When CNNb₂W₂ in I4̄m2, No. 119 is calculated with WC, the density of states within about 0.2 eV of the Fermi energy is 0.401 states/eV per atom.
When Mg₂Ni₂Y in I4/mmm, No. 139 is calculated with r²SCAN (remark: without LO-TO splitting), the top zone-centre optical mode is 348 cm^-1.
When Al₅Ga₂P₄Sb₃ in R3m, No. 160 ((112̄0) plane strained biaxially by +1.5%) is calculated with PBEsol, the total energy per atom referenced to zero strain is 4.354 meV/atom and the mean in-plane stress σ∥ (positive = tensile) is 2.000 GPa.
We ran DD-RSH-CAM on AlN₂Y in P3m1, No. 156 and found that its calculated band gap is 3.11 eV.
When FeMnNi₃Pt in P4mm, No. 99 is calculated with PBEsol, the unit-cell parameter a is 2.618 Å, the cell length c is 10.36 Å, the crystal density is 11.28 g/cm3, the average nearest-neighbor distance is 2.501 Å and the mean separation ⟨d⟩ between manganese and its 12 closest neighbors is 2.538 Å.
When Mg₂O₃Sr in Immm, No. 71 is calculated with DD-r2SCANH, the calculated band gap is 6.63 eV.
We ran PET-MAD-S 1.6+D3(BJ) (machine-learned potential) on As₆Ba₂Ca₃Sr in R32, No. 155 and found that its VRH shear modulus G is 24.97 GPa, its Hill-averaged Young's modulus is 62.76 GPa, its highest Γ-point phonon frequency of the simulation cell is 235.9 cm^-1, its alloy formation enthalpy from the P6̄m2 parent compounds BaCaAs₂ and SrCaAs₂ is 6.541 meV/atom, its VRH Poisson's ratio is 0.257 and its polycrystalline longitudinal elastic wave velocity vl is 4.208 km s⁻¹.
We ran PBEsol on Al₃RhSc₃Sn₂ in P6̄2m, No. 189 and found that its density of states within about 0.2 eV of the Fermi energy is 0.330 states/eV per atom, its VRH shear modulus G is 61.73 GPa, its Hill-averaged Young's modulus is 152.2 GPa, its elastic constant C11 is 158.7 GPa, its elastic constant C12 is 54.52 GPa and its elastic constant C13 is 64.31 GPa.
When GaInN₄Y₂ in R3m, No. 160 is calculated with r²SCAN, the calculated band gap is 1.12 eV.
We ran PBEsol on CuMgZnZr in F4̄3m, No. 216 (remark: without LO-TO splitting) and found that its top zone-centre optical mode is 269 cm^-1.
When Zn4S2SeTe in I-4 is calculated with Stillinger-Weber (force field), the frequency of the lowest Γ-point optical mode (negative values denote imaginary frequencies) is 114.3 cm^-1.
We ran HSE06 on Al₄CuIr₂Ni in Cmmm, No. 65 and found that its ΔEf is -0.81 eV/atom.
When La₃S₃Sc₂Se₃Y in Cm, No. 8 is calculated with r²SCAN, the density of states within about 0.4 eV of the Fermi energy is 0.474 states/eV per atom.
When AgTi in Pmma, No. 51 is calculated with PBEsol, the net spin moment is 0.16 μB per atom.
We ran r²SCAN on GaPt₂SrTi in I4̄m2, No. 119 ((001) plane strained biaxially by -1%) and found that its density of states within about 0.2 eV of the Fermi energy is 0.914 states/eV per atom, its total energy per atom referenced to zero strain is 1.520 meV/atom and its mean in-plane stress σ∥ (positive = tensile) is -1.314 GPa.
When YbNi2Si2 in I4/mmm (+1.5% biaxial strain in the (100) plane) is calculated with r²SCAN, the total energy per atom referenced to zero strain is 4.650 meV/atom and the mean in-plane stress σ∥ (positive = tensile) is 3.405 GPa.
We ran PBEsol on BeSe₄Zn₃ in Pm, No. 6 ((010) plane strained biaxially by +2.4%) (remark: without LO-TO splitting) and found that its top zone-centre optical mode is 453 cm^-1.
When AgMnO₂ in P2/c, No. 13 is calculated with r²SCAN (remark: doubtful), the highest Γ-point phonon frequency of the simulation cell is 653.9 cm^-1.
When AlBr2I in P63/mmc is calculated with r²SCAN, the crystal density is 4.047 g/cm3, the average nearest-neighbor distance is 2.907 Å, the unit-cell parameter a is 3.723 Å, the cell length c is 21.45 Å and the average distance from the Al site to its 6 nearest neighbors is 2.636 Å.
When Mn₂O₆Zr in P3̄1m, No. 162 is calculated with r2SCAN+rVV10 (remark: not the ground state), the cell volume per atom is 10.3 Å³ per atom.
We ran rev-vdW-DF2 on C₂MgSnTi₄ in P6̄m2, No. 187 and found that its density of states within about 0.2 eV of the Fermi energy is 0.517 states/eV per atom.
When FeSi-type GeRu (+1% axial strain in the [111] direction) is calculated with r²SCAN, the cell volume per atom is 14.4 Å³ per atom.
We ran r2SCAN+SOC on Fe3Al in Fm-3m (+2.4% biaxial strain in the (111) plane) and found that its net spin moment is 1.90 μB per atom. Experimentally, unstrained Fe3Al (Fm-3m) has a saturation moment per atom of 1.3 μB.
When Cu₂MnNi in I4/mmm, No. 139 (keeping the MnPtCu₂ lattice) is calculated with r²SCAN (remark: without LO-TO splitting), the top zone-centre optical mode is 217 cm^-1.